Relaxed structures from a DFT study of these cases:
- B on Si's site with added H near the interface of HfO2/SiO2 on Si0.75Ge0.25(001) strained to Si
- B on Si's site near the interface of HfO2/SiO2 on Si0.75Ge0.25(001) strained to Si

They can include metastable forms and reference structures, such as a clean host or a free molecule. Learned potentials proposed many of the starting structures, and made any amorphous part.

A periodic cell (BGe22H5Hf33O130Si99), relaxed in r2SCAN:
290
Lattice="10.8885 0 0 0 10.8885 0 1.0626 -0.3853 38.1647" pbc="T T T"
O 2.855 2.735 0.086
O 8.324 8.105 0.139
Si 4.058 3.835 0.234
Si 9.485 9.244 0.214
Si 1.602 1.723 0.331
Si 2.007 7.03 0.3
Si 4.083 9.358 0.293
Si 7.213 6.954 0.412
Si 7.511 1.773 0.492
Si 9.153 3.539 0.495
Ge 2.834 0.026 1.547
Si 0.254 8.107 1.509
Si 8.519 0.02 1.645
Si 5.686 2.74 1.616
Si 3.076 5.475 1.648
Ge 5.598 8.148 1.646
Ge 8.311 5.357 1.74
Ge 0.076 2.721 1.775
Si 4.304 1.339 2.945
Ge 1.568 4.175 3.009
Si 9.818 6.753 2.97
Si 1.532 9.487 2.978
Ge 7.031 9.579 2.984
Si 6.928 4.053 3.141
Si 4.346 6.769 3.123
Si 9.777 1.257 3.184
Si 5.62 0.004 4.384
Ge 2.943 2.697 4.367
Si 8.356 2.676 4.438
Si 0.21 5.469 4.445
Ge 8.413 8.119 4.359
Si 2.921 8.163 4.381
Si 5.663 5.429 4.523
Si 0.269 10.804 4.479
Si 1.602 1.325 5.814
Si 6.986 1.328 5.763
Si 4.27 4.063 5.796
Si 9.747 4.054 5.793
Si 1.575 6.814 5.767
Si 7.057 6.781 5.835
Si 4.296 9.508 5.781
Si 9.754 9.476 5.784
Ge 8.365 -0.043 7.142
Si 2.976 -0.001 7.183
Si 0.224 2.689 7.17
Ge 5.622 2.674 7.158
Ge 2.915 5.439 7.17
Si 8.43 5.429 7.193
Si 5.662 8.138 7.17
Ge 11.079 8.106 7.187
Si 9.751 1.32 8.529
Si 4.307 1.325 8.604
Si 1.56 4.06 8.561
Ge 7.008 4.077 8.553
Si 4.317 6.775 8.563
Si 9.751 6.751 8.63
Ge 1.581 9.519 8.563
Si 7.023 9.47 8.554
Si 5.698 -0.057 9.922
Si 11.044 -0.047 9.926
Ge 8.373 2.648 9.947
Si 2.961 2.754 9.92
Si 5.635 5.424 9.958
Si 11.141 5.405 9.985
Ge 2.961 8.122 9.988
Si 8.369 8.133 9.958
Si 1.562 1.351 11.142
Si 9.72 4.064 11.278
Si 6.976 6.792 11.303
Si 4.38 9.504 11.312
Si 7.03 1.237 11.356
Si 4.325 4.072 11.386
Si 1.608 6.746 11.412
Si 9.713 9.479 11.371
Ge 2.958 0.054 12.521
Ge 11.072 2.623 12.553
Si 5.678 2.601 12.686
Ge 8.34 5.425 12.67
Si 11.081 8.111 12.734
Si 8.359 -0.084 12.812
Si 3.061 5.5 12.821
Ge 5.677 8.137 12.792
Ge 1.561 4.043 13.902
Si 1.637 9.551 13.894
Si 7.079 3.905 14.019
Si 4.29 1.298 14.073
Si 9.8 1.262 14.072
Si 9.677 6.783 14.121
Si 4.327 6.901 14.352
Ge 7.021 9.496 14.362
H 6.095 4.615 14.881
Si 2.651 2.481 15.239
Si 10.9 5.166 15.249
Si 0.567 0.149 15.308
Si 8.741 2.88 15.336
Si 3.24 8.761 15.386
Si 5.044 10.404 15.419
Si 8.144 7.77 15.654
O 1.605 1.334 15.761
O 9.82 4.037 15.821
B 5.607 6.313 15.874
O 6.901 6.74 15.984
H 0.787 5.788 16.343
O 3.086 3.293 16.578
O 8.151 2.163 16.684
O 11.164 10.244 16.717
H 5.303 -0.035 16.818
O 5.024 5.692 16.937
O 2.457 8.661 16.864
O 8.841 8.036 17.125
Si 1.249 9.377 17.704
O 6.487 3.717 17.887
Si 7.811 2.798 18.137
Si 2.61 3.401 18.12
O 1.075 3.984 18.231
Si 5.313 4.778 18.242
O 10.035 5.916 18.155
Si 9.755 7.498 18.362
O 11.175 8.272 18.394
O 9.206 3.493 18.64
O 2.701 1.937 18.777
O 3.847 4.268 18.754
Si 10.502 4.495 18.801
O 1.923 10.299 18.854
O 7.306 1.67 19.167
O 5.956 5.622 19.464
Si 2.054 0.791 19.699
O 8.966 7.736 19.79
O 0.561 1.333 20.066
O 6.633 10.156 20.137
Si 7.479 0.648 20.403
O 10.721 4.741 20.373
O 9.086 0.372 20.52
O 2.912 0.588 21.05
Si 6.378 5.23 20.977
Si 10.353 1.088 21.201
O 7.822 4.575 21.247
Si 9.181 8.021 21.376
Hf 5.99 8.859 21.461
O 5.275 4.193 21.597
O 6.37 6.705 21.679
O 10.361 8.984 21.699
O 7.061 1.262 21.829
O 3.243 5.79 21.816
Hf 9.71 4.505 21.987
O 4.145 8.266 22.046
O 10.006 2.463 22.066
O 9.314 6.622 22.249
O 7.845 8.619 22.202
O 2.847 3.169 22.328
O 1.542 7.733 22.293
Si 3.878 4.399 22.352
O 10.965 0.303 22.486
Si 3.004 7.218 22.522
O 5.376 10.315 22.738
Hf 3.142 1.06 22.955
O 11.284 4.849 23.302
Hf 0.671 9.262 23.264
O 2.558 9.984 23.448
Hf 7.566 6.669 23.495
Hf 6.565 0.879 23.711
O 4.893 1.992 23.759
O 1.565 1.833 23.87
O 3.823 4.636 24.007
O 6.458 5.039 23.976
Hf 10.412 1.562 24.114
O 8.847 4.892 24.111
O 8.391 2.009 24.175
O 3.33 7.237 24.199
O 5.867 7.643 24.213
Hf 1.832 3.849 24.326
Hf 4.423 9.217 24.282
O 11.449 7.853 24.801
Hf 10.415 6.059 24.89
O 10.623 10.623 24.889
O 8.716 7.479 24.951
Hf 5.027 5.948 25.144
O 6.207 10.167 25.053
O 3.703 0.357 25.213
Hf 7.49 3.635 25.172
O 10.989 3.095 25.412
O 1.366 5.503 25.622
O 6.569 1.691 25.718
Hf 4.532 2.218 25.893
O 2.703 3.027 26.047
O 5.573 4.033 26.084
Hf 2.14 7.337 26.16
O 3.703 8.791 26.185
O 6.691 6.281 26.484
O 3.743 6.045 26.663
O 8.591 9.784 26.685
O 9.778 6.012 26.767
Hf 6.802 -0.236 26.921
Hf 8.284 7.6 26.947
Hf 10.51 10.437 26.942
O 1.445 0.79 27.004
O 1.264 9.131 27.024
O 7.984 3.769 27.066
Hf 3.007 10.486 27.063
O 9.914 1.469 27.186
Hf 0.925 2.729 27.308
O 4.682 0.89 27.512
O 6.484 8.82 27.716
Hf 6.497 4.922 28.051
O 1.927 6.915 28.224
O 9.955 7.953 28.188
O 7.259 1.139 28.353
O 10.379 3.924 28.358
Hf 8.866 2.505 28.536
O 2.232 3.798 28.47
O 4.896 3.661 28.599
Hf 3.358 5.485 28.644
O 8.009 6.177 28.71
Hf 9.942 5.863 28.91
O 5.207 6.39 29.003
O 2.757 9.728 29.023
O 10.61 10.344 29.027
Hf 0.818 8.52 29.135
Hf 5.59 1.884 29.364
O 0.914 1.876 29.504
Hf 5.755 8.328 29.548
O 7.287 3.475 29.563
O 5.4 10.482 29.816
O 3.72 1.508 30.052
O 11.058 6.94 30.272
O 9.268 1.885 30.429
Hf 2.35 2.973 30.351
O 2.896 5.115 30.532
O 7.369 8.196 30.527
Hf 10.891 0.495 30.739
Hf 3.597 10.361 30.676
O 9.528 4.666 30.897
O 4.391 8.468 31.046
O 0.905 9.363 31.044
O 5.843 2.502 31.397
Hf 7.92 3.243 31.553
O 1.938 0.854 31.756
O 1.048 3.688 31.806
Si 10.568 4.5 32.114
Si 7.699 8.402 32.095
O 3.496 3.381 32.223
O 7.064 4.927 32.23
Hf 11.153 7.868 32.3
O 9.872 0.091 32.428
O 2.382 7.211 32.418
O 9.161 7.844 32.362
O 7.45 9.952 32.458
Hf 2.504 5.182 32.611
Si 4.823 2.598 32.672
O 7.798 1.704 32.786
O 11.224 5.811 32.779
O 6.491 7.59 32.916
O 3.201 9.833 32.856
O 4.25 1.114 33.037
Si 8.398 0.242 33.072
Si 2.738 0.472 33.144
O 4.714 5.941 33.093
Hf 4.042 7.948 33.12
O 9.751 3.577 33.212
Si 6.364 5.935 33.245
O 5.431 3.311 34.008
O 11.188 8.709 34.097
O 1.914 0.771 34.463
O 2.432 5.174 34.573
O 8.256 0.048 34.695
O 7.174 5.83 34.659
Si 9.972 3.419 34.875
O 3.406 7.588 34.977
O 11.5 2.873 35.214
O 8.783 2.487 35.414
O 9.628 4.897 35.419
O 9.25 7.451 35.402
O 3.481 2.527 35.486
Si 5.108 2.78 35.534
Si 10.751 8.116 35.526
Si 1.948 1.948 35.588
Si 8.479 6.042 35.617
Si 2.432 6.421 35.6
Si 7.8 1.219 35.71
O 6.188 1.546 35.661
O 11.813 6.949 35.88
O 5.445 3.765 36.792
O 10.814 9.183 36.782
O 1.855 1.251 37.048
O 2.842 5.837 37.066
O 7.866 5.957 37.119
O 8.124 0.744 37.211
H 10.714 3.59 37.342
H 5.804 9.544 37.253
O 4.033 7.874 37.98

A periodic cell (BGe22H5Hf33O130Si99), relaxed in r2SCAN:
290
Lattice="10.8885 0 0 0 10.8885 0 1.0626 -0.3853 38.1647" pbc="T T T"
O 2.803 2.79 0.087
O 8.268 8.162 0.129
Si 4.015 3.881 0.227
Si 9.442 9.289 0.202
Si 1.56 1.768 0.333
Si 1.961 7.076 0.299
Si 4.026 9.413 0.283
Si 7.169 7 0.401
Si 7.468 1.821 0.493
Si 9.103 3.594 0.49
Ge 2.787 0.079 1.55
Si 0.202 8.155 1.504
Si 8.478 0.07 1.64
Si 5.638 2.792 1.613
Si 3.032 5.526 1.641
Ge 5.546 8.199 1.625
Ge 8.263 5.412 1.738
Ge 10.915 2.774 1.766
Si 4.25 1.4 2.945
Ge 1.512 4.235 2.997
Si 9.762 6.814 2.968
Si 1.473 9.546 2.973
Ge 6.973 9.636 2.968
Si 6.87 4.117 3.138
Si 4.289 6.833 3.111
Si 9.722 1.318 3.179
Si 5.567 0.064 4.376
Si 8.298 2.738 4.43
Ge 2.883 2.761 4.36
Si 0.155 5.53 4.437
Si 2.864 8.225 4.372
Ge 8.352 8.184 4.351
Si 0.21 -0.021 4.473
Si 5.599 5.499 4.514
Si 1.535 1.396 5.806
Si 6.926 1.393 5.757
Si 4.208 4.131 5.787
Si 9.682 4.123 5.782
Si 1.515 6.88 5.756
Si 6.981 6.861 5.825
Si 9.688 9.547 5.777
Si 4.233 9.576 5.772
Ge 8.304 0.031 7.142
Ge 5.557 2.74 7.148
Si 2.911 0.072 7.168
Si 11.043 2.759 7.165
Ge 2.855 5.509 7.161
Si 8.342 5.495 7.165
Si 5.602 8.23 7.175
Ge 11.012 8.172 7.17
Si 9.678 1.399 8.536
Si 1.489 4.137 8.548
Ge 6.942 4.14 8.547
Si 4.261 6.847 8.548
Ge 1.508 9.599 8.54
Si 4.235 1.399 8.594
Si 9.644 6.83 8.585
Si 6.949 9.58 8.575
Si 10.977 0.03 9.918
Si 2.893 2.826 9.906
Si 5.575 5.493 9.947
Si 11.005 5.471 9.92
Ge 2.901 8.207 9.949
Si 8.295 8.217 9.946
Si 5.633 0.075 9.96
Ge 8.293 2.718 9.968
Si 1.494 1.428 11.134
Si 9.64 4.139 11.288
Si 1.443 6.852 11.275
Si 6.929 6.851 11.29
Si 4.315 9.585 11.291
Si 4.25 4.149 11.368
Si 9.617 9.584 11.362
Si 6.928 1.396 11.453
Ge 2.914 0.147 12.503
Ge 10.983 2.673 12.552
Si 2.828 5.56 12.621
Ge 8.289 5.511 12.698
Si 11.027 8.226 12.68
Si 8.253 -0.016 12.839
Si 5.612 2.821 12.841
Ge 5.607 8.189 12.753
Ge 1.508 4.082 13.876
Si 1.581 9.648 13.863
Si 4.244 1.348 14.087
Si 9.702 1.334 14.085
Si 9.707 6.868 14.082
Si 4.018 6.974 14.074
Si 6.977 4.212 14.236
Ge 6.956 9.479 14.385
H 4.775 5.976 14.859
Si 2.596 2.518 15.225
Si 10.893 5.235 15.237
Si 0.487 0.212 15.306
Si 8.68 3.015 15.323
Si 3.168 8.802 15.347
Si 4.987 10.419 15.416
Si 8.195 7.772 15.654
O 1.509 1.412 15.756
O 9.802 4.126 15.824
B 6.359 5.476 15.787
O 7.032 6.649 15.928
H 0.775 5.86 16.334
O 3.049 3.326 16.555
O 8.087 2.286 16.662
O 11.124 10.269 16.705
H 5.21 -0.043 16.828
O 5.515 5.118 16.802
O 2.389 8.646 16.811
O 8.842 8.026 17.15
Si 1.216 9.391 17.676
Si 2.621 3.421 18.108
Si 7.917 2.641 18.226
O 1.101 4.017 18.242
O 10.034 5.904 18.201
Si 5.424 4.577 18.314
O 6.483 3.366 18.42
Si 9.758 7.49 18.391
O 11.166 8.289 18.399
O 9.281 3.428 18.668
O 3.87 4.289 18.713
O 2.709 1.955 18.766
Si 10.528 4.484 18.832
O 1.948 10.309 18.791
O 7.685 1.295 19.056
O 5.998 5.595 19.443
Si 2.073 0.783 19.665
O 8.998 7.727 19.832
O 0.563 1.282 20.038
O 6.721 9.996 20.152
Si 7.602 0.459 20.422
O 10.753 4.713 20.406
O 9.177 0.162 20.733
O 2.934 0.559 21.009
Si 6.418 5.162 20.958
Si 10.442 0.999 21.245
O 7.856 4.495 21.241
Si 9.208 7.965 21.426
Hf 6.022 8.745 21.482
O 5.296 4.136 21.57
O 6.411 6.621 21.687
O 7.072 1.194 21.756
O 3.262 5.726 21.829
O 10.377 8.924 21.801
Hf 9.736 4.432 22.008
O 4.167 8.192 22.045
O 10.068 2.382 22.085
O 2.863 3.114 22.31
Si 3.905 4.332 22.343
O 9.338 6.545 22.261
O 1.569 7.668 22.322
O 7.87 8.536 22.259
O 11.16 0.268 22.502
Si 3.031 7.152 22.539
O 5.424 10.235 22.727
Hf 3.143 1.008 22.926
O 11.311 4.792 23.319
Hf 0.726 9.207 23.305
O 2.625 9.925 23.448
Hf 7.598 6.602 23.515
Hf 6.594 0.827 23.659
O 4.905 1.913 23.718
O 1.625 1.803 23.924
O 3.864 4.557 24.005
O 6.484 4.968 23.986
Hf 10.465 1.519 24.13
O 8.877 4.833 24.125
O 8.429 1.946 24.156
O 3.365 7.172 24.214
O 5.894 7.582 24.211
Hf 1.867 3.812 24.346
Hf 4.463 9.17 24.291
O 11.484 7.801 24.836
Hf 10.446 6.007 24.906
O 10.654 10.575 24.893
O 8.75 7.425 24.96
O 6.24 10.13 25.039
Hf 5.051 5.889 25.149
O 3.73 0.307 25.228
Hf 7.517 3.57 25.177
O 11.011 3.05 25.426
O 1.395 5.454 25.642
O 6.588 1.649 25.682
Hf 4.548 2.168 25.863
O 2.732 2.994 26.074
O 5.6 3.98 26.1
Hf 2.175 7.293 26.182
O 3.73 8.749 26.195
O 6.711 6.249 26.485
O 3.775 5.995 26.675
O 8.618 9.744 26.68
O 9.803 5.969 26.779
Hf 6.839 -0.263 26.902
O 1.466 0.753 27.012
Hf 8.311 7.562 26.951
O 1.296 9.098 27.035
Hf 10.536 10.396 26.953
O 8.006 3.732 27.069
Hf 3.033 10.453 27.069
O 9.931 1.427 27.191
Hf 0.95 2.693 27.325
O 4.699 0.884 27.512
O 6.5 8.806 27.714
Hf 6.518 4.894 28.054
O 1.962 6.884 28.239
O 9.985 7.923 28.183
O 7.269 1.114 28.341
O 10.396 3.888 28.367
Hf 8.884 2.469 28.538
O 2.244 3.772 28.488
O 4.908 3.665 28.631
Hf 3.396 5.446 28.663
O 8.032 6.151 28.711
Hf 9.964 5.829 28.917
O 5.235 6.377 29.011
O 2.78 9.702 29.034
O 10.626 10.312 29.034
Hf 0.843 8.489 29.142
Hf 5.599 1.862 29.359
O 0.924 1.845 29.508
Hf 5.765 8.318 29.545
O 7.303 3.443 29.561
O 5.413 10.476 29.824
O 3.729 1.493 30.055
O 11.075 6.915 30.278
O 9.277 1.857 30.435
Hf 2.353 2.95 30.366
O 2.904 5.095 30.547
O 7.382 8.194 30.521
Hf 10.897 0.468 30.747
Hf 3.611 10.351 30.684
O 9.534 4.649 30.893
O 0.915 9.343 31.05
O 4.406 8.458 31.051
O 5.846 2.489 31.398
Hf 7.924 3.224 31.553
O 1.944 0.841 31.76
O 1.046 3.67 31.815
Si 10.568 4.488 32.115
Si 7.705 8.385 32.093
O 3.492 3.36 32.234
O 7.063 4.909 32.224
Hf 11.156 7.851 32.303
O 9.875 0.074 32.44
O 2.384 7.196 32.419
O 9.164 7.819 32.358
O 7.457 9.931 32.473
Hf 2.505 5.167 32.62
Si 4.826 2.584 32.672
O 7.798 1.686 32.786
O 11.225 5.796 32.785
O 6.49 7.57 32.903
O 3.204 9.822 32.862
O 4.256 1.099 33.044
Si 8.401 0.227 33.082
O 4.711 5.925 33.094
Hf 4.045 7.935 33.117
Si 2.741 0.46 33.151
O 9.738 3.573 33.21
Si 6.361 5.918 33.237
O 5.427 3.309 34.005
O 11.18 8.714 34.09
O 1.91 0.769 34.463
O 2.424 5.178 34.583
O 8.247 0.051 34.707
O 7.168 5.821 34.653
Si 9.956 3.424 34.873
O 3.403 7.59 34.975
O 11.484 2.875 35.207
O 8.763 2.496 35.411
O 9.618 4.903 35.415
O 9.239 7.458 35.393
O 3.466 2.532 35.48
Si 5.092 2.789 35.531
Si 10.736 8.13 35.519
Si 1.933 1.954 35.582
Si 8.468 6.05 35.611
Si 2.42 6.433 35.6
Si 7.781 1.228 35.71
O 6.169 1.554 35.664
O 11.801 6.968 35.878
O 5.42 3.784 36.784
O 10.788 9.205 36.769
O 1.828 1.269 37.046
O 2.82 5.863 37.074
O 7.848 5.979 37.111
O 8.096 0.77 37.218
H 5.737 9.603 37.24
H 10.666 3.642 37.337
O 3.968 7.934 37.975

A periodic cell (BGe22H5Hf33O130Si99, charge +1, net moment 1 μB), relaxed in r2SCAN:
290
Lattice="10.8885 0 0 0 10.8885 0 1.0626 -0.3853 38.1647" pbc="T T T"
O 2.855 2.739 0.108
Si 4.058 3.84 0.219
O 8.327 8.107 0.161
Si 9.487 9.247 0.198
Si 1.599 1.727 0.318
Si 2.01 7.029 0.28
Si 4.089 9.363 0.279
Si 7.216 6.953 0.398
Si 7.511 1.774 0.473
Si 9.157 3.543 0.48
Ge 2.837 0.028 1.545
Si 0.259 8.111 1.502
Si 8.521 0.026 1.64
Si 5.69 2.745 1.61
Si 3.076 5.478 1.645
Ge 5.601 8.152 1.645
Ge 8.315 5.354 1.738
Ge 0.073 2.725 1.777
Si 4.307 1.343 2.931
Ge 1.569 4.178 2.996
Si 9.823 6.755 2.953
Si 1.532 9.49 2.971
Ge 7.033 9.583 2.972
Si 6.929 4.055 3.136
Si 4.345 6.773 3.115
Si 9.774 1.26 3.18
Si 5.621 0.007 4.385
Ge 2.945 2.699 4.37
Si 8.355 2.679 4.44
Si 0.206 5.469 4.446
Ge 8.416 8.121 4.36
Si 2.92 8.167 4.38
Si 5.663 5.432 4.519
Si 0.269 10.807 4.476
Si 1.601 1.327 5.81
Si 6.987 1.329 5.759
Si 4.274 4.066 5.79
Si 9.746 4.055 5.791
Si 1.576 6.814 5.759
Si 7.057 6.782 5.829
Si 4.296 9.51 5.776
Si 9.757 9.478 5.778
Ge 8.365 -0.044 7.148
Si 2.976 0 7.186
Si 0.225 2.691 7.173
Ge 5.623 2.675 7.165
Ge 2.915 5.438 7.175
Si 8.428 5.431 7.195
Si 5.664 8.141 7.17
Ge 11.079 8.106 7.191
Si 9.751 1.321 8.526
Si 4.305 1.326 8.604
Si 1.56 4.061 8.562
Ge 7.009 4.079 8.553
Si 4.319 6.777 8.558
Si 9.749 6.752 8.629
Ge 1.582 9.519 8.56
Si 7.022 9.469 8.555
Si 5.697 -0.057 9.927
Si 11.043 -0.048 9.933
Si 2.961 2.755 9.927
Ge 8.374 2.647 9.958
Si 5.635 5.424 9.966
Si 11.141 5.407 9.989
Ge 2.961 8.122 9.996
Si 8.367 8.133 9.964
Si 1.562 1.35 11.142
Si 9.721 4.068 11.279
Si 6.975 6.793 11.306
Si 4.382 9.501 11.313
Si 7.027 1.236 11.36
Si 4.323 4.073 11.39
Si 1.605 6.747 11.413
Si 9.71 9.479 11.374
Ge 2.955 0.053 12.532
Ge 11.072 2.621 12.565
Si 5.677 2.602 12.693
Ge 8.339 5.424 12.682
Si 11.078 8.111 12.74
Si 8.355 -0.086 12.82
Si 3.058 5.502 12.826
Ge 5.676 8.136 12.805
Ge 1.559 4.046 13.904
Si 1.634 9.549 13.896
Si 7.078 3.903 14.025
Si 4.289 1.298 14.079
Si 9.796 1.259 14.073
Si 9.678 6.783 14.127
Si 4.32 6.901 14.358
Ge 7.019 9.494 14.369
H 6.092 4.612 14.883
Si 0.562 0.145 15.317
Si 2.647 2.484 15.25
Si 8.738 2.877 15.348
Si 10.903 5.166 15.262
Si 3.233 8.762 15.396
Si 5.043 10.406 15.429
Si 8.144 7.766 15.668
O 1.598 1.335 15.752
O 9.82 4.033 15.812
B 5.602 6.311 15.885
O 6.898 6.738 15.975
H 0.793 5.788 16.35
O 3.076 3.3 16.58
O 8.143 2.161 16.685
O 11.161 10.236 16.716
H 5.311 -0.032 16.825
O 5.02 5.69 16.94
O 2.449 8.657 16.863
O 8.84 8.036 17.128
Si 1.245 9.374 17.716
O 6.475 3.709 17.876
Si 7.801 2.796 18.145
Si 2.601 3.403 18.13
O 10.031 5.913 18.143
O 1.065 3.983 18.225
Si 5.309 4.774 18.252
Si 9.751 7.492 18.373
O 11.171 8.267 18.394
O 9.198 3.496 18.63
O 2.696 1.933 18.768
O 3.839 4.27 18.754
Si 10.494 4.495 18.807
O 1.925 10.301 18.849
O 7.295 1.665 19.165
O 5.96 5.618 19.462
Si 2.053 0.792 19.704
O 8.959 7.729 19.79
O 0.559 1.331 20.061
O 6.631 10.15 20.13
Si 7.476 0.64 20.403
O 10.714 4.746 20.373
O 9.085 0.372 20.505
O 2.915 0.586 21.047
Si 6.379 5.229 20.981
Si 10.348 1.086 21.198
O 7.822 4.57 21.239
Si 9.177 8.021 21.38
Hf 5.986 8.859 21.464
O 5.273 4.192 21.591
O 6.372 6.705 21.675
O 10.362 8.982 21.686
O 7.064 1.254 21.828
O 3.24 5.786 21.811
Hf 9.705 4.503 21.994
O 4.142 8.262 22.036
O 10.003 2.462 22.058
O 9.309 6.621 22.247
O 7.844 8.622 22.203
O 2.847 3.165 22.322
Si 3.876 4.396 22.349
O 1.54 7.73 22.286
O 10.957 0.3 22.481
Si 3.002 7.215 22.517
O 5.369 10.317 22.736
Hf 3.142 1.058 22.958
O 11.283 4.849 23.298
Hf 0.669 9.259 23.258
O 2.554 9.982 23.442
Hf 7.563 6.672 23.497
Hf 6.564 0.877 23.712
O 4.892 1.992 23.757
O 1.561 1.831 23.865
O 3.821 4.634 24.004
O 6.456 5.039 23.972
Hf 10.409 1.559 24.112
O 8.846 4.89 24.105
O 8.388 2.009 24.171
O 3.328 7.236 24.194
O 5.863 7.644 24.208
Hf 1.829 3.848 24.322
Hf 4.418 9.216 24.28
O 11.447 7.85 24.796
Hf 10.414 6.057 24.888
O 8.716 7.478 24.949
O 10.622 10.62 24.884
Hf 5.024 5.947 25.14
O 6.202 10.166 25.051
O 3.698 0.357 25.207
Hf 7.487 3.634 25.169
O 10.985 3.095 25.407
O 1.364 5.501 25.619
O 6.567 1.689 25.717
Hf 4.53 2.219 25.89
O 2.699 3.026 26.043
O 5.571 4.033 26.08
Hf 2.137 7.336 26.155
O 3.699 8.79 26.181
O 6.689 6.28 26.479
O 3.741 6.044 26.66
O 8.588 9.782 26.681
O 9.776 6.008 26.764
Hf 6.8 -0.239 26.918
Hf 8.281 7.599 26.944
Hf 10.506 10.436 26.936
O 1.441 0.79 27.002
O 1.26 9.13 27.019
O 7.98 3.767 27.063
Hf 3.003 10.487 27.057
O 9.91 1.468 27.18
Hf 0.92 2.729 27.301
O 4.676 0.89 27.509
O 6.484 8.816 27.713
Hf 6.492 4.922 28.046
O 1.92 6.911 28.22
O 9.952 7.95 28.185
O 7.255 1.134 28.351
O 10.375 3.921 28.357
Hf 8.861 2.502 28.529
O 2.228 3.795 28.467
O 4.891 3.658 28.595
Hf 3.353 5.483 28.637
O 8.006 6.174 28.707
Hf 9.938 5.861 28.903
O 5.203 6.387 29
O 2.753 9.723 29.015
O 10.606 10.342 29.024
Hf 0.814 8.518 29.127
Hf 5.585 1.881 29.355
O 0.911 1.873 29.504
Hf 5.753 8.324 29.542
O 7.281 3.471 29.56
O 5.393 10.474 29.809
O 3.718 1.503 30.055
Hf 2.348 2.97 30.345
O 11.052 6.941 30.273
O 9.261 1.881 30.427
O 2.892 5.115 30.529
O 7.368 8.194 30.525
Hf 10.886 0.493 30.733
Hf 3.59 10.356 30.667
O 9.522 4.661 30.898
O 4.388 8.463 31.045
O 0.908 9.362 31.038
O 5.843 2.495 31.395
Hf 7.916 3.238 31.543
O 1.935 0.852 31.757
O 1.047 3.687 31.804
Si 10.566 4.498 32.11
Si 7.696 8.403 32.091
O 3.495 3.381 32.22
O 7.064 4.923 32.231
Hf 11.148 7.865 32.283
O 9.87 0.087 32.427
O 2.378 7.21 32.417
O 9.157 7.847 32.369
O 7.444 9.953 32.457
Hf 2.501 5.181 32.599
Si 4.82 2.596 32.664
O 7.799 1.707 32.796
O 11.22 5.81 32.778
O 6.488 7.589 32.915
O 3.204 9.833 32.857
Si 8.397 0.241 33.065
Si 2.737 0.47 33.141
O 4.247 1.119 33.052
O 4.712 5.938 33.092
Hf 4.042 7.947 33.107
O 9.755 3.574 33.215
Si 6.361 5.935 33.238
O 5.429 3.312 34.003
O 11.194 8.702 34.092
O 1.915 0.77 34.464
O 2.425 5.169 34.569
O 8.257 0.045 34.693
O 7.171 5.83 34.658
Si 9.972 3.418 34.868
O 3.407 7.588 34.977
O 11.499 2.874 35.225
O 8.789 2.486 35.428
O 9.628 4.893 35.425
O 9.252 7.45 35.412
O 3.481 2.528 35.502
Si 5.108 2.78 35.521
Si 10.756 8.112 35.514
Si 1.947 1.95 35.579
Si 8.479 6.04 35.604
Si 2.432 6.421 35.584
Si 7.801 1.219 35.698
O 6.189 1.551 35.668
O 11.817 6.953 35.897
O 5.442 3.766 36.788
O 10.81 9.184 36.776
O 1.852 1.255 37.048
O 2.847 5.834 37.058
O 7.867 5.958 37.115
O 8.117 0.738 37.207
H 5.81 9.551 37.242
H 10.736 3.612 37.342
O 4.041 7.875 37.984
